Within HSE06 ΔSCF on r2SCAN+rVV10 geometries, a surface Zr atom (bonded to 6 O and H, and to N of the adsorbate; 1.3 Å below the adsorbate-free surface's top heavy atom) beside the adsorbed product of the step SiMe3(NMe2) → SiMe3* + NMe2* on bare monoclinic ZrO2(-111) (coverage 0.75 per nm²) (remark: its lab check passed, but had no case like this; the product may have lower forms; less sure for a transition metal in a compound) is found to have a XPS chemical shift of Zr 3d5/2 from the substrate component of -0.18 eV.
A Zr atom (in C11H24N3Zr; bonded to 3 N and 5 C, and to O of the surface) of reacted ZrCp(NMe2)3 (turned into C11H24N3Zr (with H from the slab, on O)) on low-cristobalite SiO2 (101) facet terminated by single silanols at 4.9/nm² (θ = 0.61 nm⁻²) was studied in r2SCAN ΔSCF on r2SCAN+rVV10 geometries (remark: not checked against measurements; other products may be lower; less sure for a transition metal in a compound), where its core-level Zr 3d5/2 binding-energy shift (relative to Zr bonded to 3 N and 5 C in gaseous ZrCp(NMe2)3) equals 1.00 eV, its initial-state part of the Zr 3d5/2 shift (relative to Zr bonded to 3 N and 5 C in gaseous ZrCp(NMe2)3) equals 1.49 eV and its final-state (screening) part of the Zr 3d5/2 shift (relative to Zr bonded to 3 N and 5 C in gaseous ZrCp(NMe2)3) equals -0.49 eV.
A Zr atom (in C9H17N2Zr; bonded to 2 N and 5 C, and to 3 O of the surface) of the adsorbed product of the step O-H* + ZrCp(NMe2)3 → O-Zr(C5H5)(NMe2)2* + HNMe2 on hydroxylated α-Al2O3 (0001) facet with bridge-bonded OH at a surface concentration of 15.3/nm² (θ = 0.73 nm⁻²) was studied in HSE06 ΔSCF on r2SCAN+rVV10 geometries (remark: not checked against measurements; the product may have lower forms; less sure for a transition metal in a compound), where its core-level Zr 3d5/2 binding-energy shift (relative to Zr bonded to 3 N and 5 C in gaseous ZrCp(NMe2)3) equals -0.31 eV.